K4Pt2Te3Se (space group Cm) by GLLB-SC (remark: doubtful) → effective mass of electrons 0.45 m0
Mg2HfO4 (space group C2/m) by PBEsol → effective mass of electrons 0.50 m0
PF3 (space group Ama2), under 8 GPa pressure by LDA → effective mass of electrons 1.96 m0
La2AlLuO6 (space group Pm), uniaxially strained by +2% along [001] by PBEsol → effective mass of electrons 0.53 m0
C5H5NTe3 (space group P-1) by optPBE-vdW → effective mass of electrons 1.07 m0
C20H16Br2 (space group P-1), -0.8% biaxial strain in the (001) plane by r2SCAN+D3(BJ) → effective mass of electrons 1.46 m0
CaAg2S2 (space group P-3m1), at 5 GPa by HSE03 → effective mass of electrons 0.22 m0
C5H4N2O3S2 (space group P-1), -3.6% biaxial strain in the (001) plane by r2SCAN → effective mass of electrons 2.34 m0